First-principles data

| Crystal | Symmetry | System | Method | Near-Fermi-level density of states (DOS, window half-width ≈ 0.2 eV) [states/eV per atom] |
|---|---|---|---|---|
| Cu3AsTe4 | Pmn21 | (110) surface, 10.9 Å film | PBEsol | 0.584 |